Calculated properties

According to r2SCAN on HSE06 geometries, the (Mg_Zr + Vac_O) complex in monoclinic ZrO2 (charge +1, spin 1/2, on the O site with 3 Zr at a mean 2.09 Å, about C1 symmetry, nucleus: Zr with 7 O at 2.04 to 2.28 Å, 4.64 Å from the atom with the most spin) (remark: this charge is never the stable one; the isotropic part is numerically unsure by about 3 MHz; the isotropic part lacks core polarization; in a test radical the isotropic part was over 25% off the all-electron value) has an isotropic ⁹¹Zr HFCC of -3.16 MHz.
According to r2SCAN+rVV10//rev-vdW-DF2, CH3OH(ads) → CH2OH(ads) + H(ads) on MeCp-covered Rh(211) (1.7 MeCp/nm²) (cell cross-section 1.78 nm^2) (remark: the same calculation in rev-vdW-DF2 missed its lab check on clean surfaces' barriers; the layer has a lower arrangement that the search missed; any barrier to entering the layer is left out; the slab's lower magnetic state isn't used) has an ETS − E(gas-phase reactant) of -0.44 eV.
According to HSE06 on r2SCAN geometries, an In atom (with a share of the trapped electrons; neighbours O at 2.13, 2.21, 2.28 and 2.31 Å; nearest metal Ga at 2.60 Å; 1.92 Å from the defect) at an O vacancy with one H 3.2 Å away (charge -1; as H on metal; the missing O was bonded to 2 In, 1 Ga and 1 Zn; the metals nearest to the vacant site are Ga at 1.5 Å, In at 1.9 Å, In at 2.1 Å, Ga at 3.7 Å and In at 3.8 Å) in In-Ga-Zn oxide (amorphous, 4:1:1 metal atomic ratio) (remark: such values missed their lab check, which had only other elements; a learned potential made the glass; it may ionize in a larger cell; metals trap two of the electrons, and in HSE06 such forms are almost never as stable as charge +1; includes a lasting rearrangement of the glass; the sign means little, as η is near 1) has a ¹¹⁵In quadrupole coupling C_Q (eQV_zz/h) of -276 MHz and an electric field gradient asymmetry parameter of 0.99.
According to r2SCAN+rVV10//rev-vdW-DF2, SiHCl3 adsorbate on RhSi(011) in the MnP structure type (axis setting b < a < c), Si-terminated and precovered with 12.6 Si atoms per nm² (cell cross-section 1.58 nm^2) (remark: the same calculation in rev-vdW-DF2 missed its lab check on clean surfaces; the search may have missed a lower arrangement of the layer; it binds differently on the clean surface) has an adsorption energy relative to that on the clean surface (positive = destabilized) of 0.11 eV.
At the r2SCAN on r2SCAN+rVV10 geometries level, a surface O atom (bonded to Zn, and to Sn of the adsorbate; 0.7 Å above the adsorbate-free surface's top heavy atom) beside the adsorbed product of the step O-SnMe(NMe2)2* + H2O → O-SnMe(NMe2)(OH)* + HNMe2 (earlier: SnMe(NMe2)3 binds at O-H and loses NMe2 as HNMe2) on hydroxylated wurtzite ZnO(0001), with 5.6 bridging OH per nm² (coverage 0.92 per nm²) (remark: the slab has an unscreened polarization field; the product may have lower forms) shows a Q_Bader of O (ground state) of -1.25 e and an O Bader charge (core-hole state, incl. hole charge) of -0.77 e.
According to optB88-vdW on rev-vdW-DF2 geometries, an ordered monolayer of the phosphonic acid C4H11O3P (R-PO(OH)2 → RPO3* + H2, R = butyl) on bare (111)-oriented silver surface (remark: this kind of calculation missed its lab check) has an energetically most favorable coverage on a per-molecule basis (out of 3.47, 3.97 and 4.63) of 3.47 molecules/nm².
According to rev-vdW-DF2, the reaction CH2CC* → CH2* + C2* on Al-terminated NiAl(100) has a length of the breaking C-C bond at the TS of 2.07 Å, a ν‡ (magnitude of the imaginary frequency, fixed slab) of 410 cm⁻¹, a q_Bader(ads) at the TS of -3.07 e and a ZPE correction to Ea,fwd of -0.10 eV.
According to HSE06 ΔSCF on r2SCAN geometries, an O atom (neighbours Zn at 1.91 Å (which has 4 O), Zn at 1.96 Å (4 O), Zn at 2.02 Å (4 O), Zn at 2.02 Å (3 O); 2.6 Å from the defect) at an O vacancy holding one H (charge -1; as H on metal; the missing O was bonded to 4 Zn; nearest metals Zn at 1.7 Å, Zn at 1.8 Å, Zn at 1.9 Å, Zn at 2.1 Å and Zn at 3.2 Å) in a-InZnO (In:Zn = 1:5) (remark: not checked against measurements; a learned potential made the glass; it may ionize in a larger cell; metals trap two of the electrons, and in HSE06 such forms are almost never as stable as charge +1; without the cell's charged background, about 0.2 eV higher per unit of positive charge) has an oxygen 1s core-level binding energy minus its mean value in the film without defects of -0.15 eV.
At the DFT (r2SCAN) level, a free-standing 0.79 nm diameter [110] nanowire of OsSi (space group Pm-3m) (16 atoms per repeat, as Os8Si8) (remark: this method missed its lab check on elements' work functions; magnetic here, unlike the bulk, perhaps spuriously) shows a work function Φ of 4.62 eV.
According to CCSD(T)//ωB97X-D3(BJ), the gas-phase dissociative electron attachment e⁻ + SnCl2(NMe3) → SnCl(NMe3)⁻ (as loosely held pieces) + Cl (remark: not checked against measurements) has a thermochemical threshold at 0 K of 3.54 eV.
According to HSE06-D3(BJ)//r2SCAN+rVV10, the etch step (*Ge)(*GeH)GeCl2 + HCl(g) → (*Ge)GeCl3 + *GeH2 (HCl breaking the Ge-Ge chain bond; once the site has reacted with 1 HCl) on hydrogen-terminated germanium (110) with one Ge-H bond per top-layer atom (supercell cross-section 1.36 nm²) (remark: r2SCAN+rVV10 missed its lab check on barriers; a higher saddle may lie on the way; other bonds change too; the saddle covers only a later part of the step) has a barrier height ΔE‡ above the adsorbed pre-reaction complex of 1.75 eV and a transition-state energy relative to the separated reactants of 1.44 eV.
According to PBEsol ΔSCF on r2SCAN+rVV10 geometries, a surface N atom (bonded to 3 Si; 2.0 Å below the adsorbate-free surface's top heavy atom; N-Si 1.72 to 1.75 Å) beside reacted WF6 (split into F4W (on N) and 2 × F (on Si)) on clean (10-10) surface of β-Si3N4 (θ = 0.76 nm⁻²) (remark: its lab check passed, but had no case like this; other products may be lower) has a binding energy Eb of the nitrogen 1s level with respect to the vacuum level of the surface without adsorbates (calibrated to one measured line) of 402.89 eV and a XPS chemical shift of N 1s from the substrate component of -0.77 eV.